Simulation summary

W2Se3Te, sheet, +2.25% uniaxial strain in its plane, at right angles to a shortest lattice vector, other dimensions held
functional: GGA-PBEsol
remark: doubtful
ionization energy: 5.27 eV

Au5AgSn2 [Amm2], at 5 GPa
functional: GGA-PBEsol
volume: 17.8 Å³/atom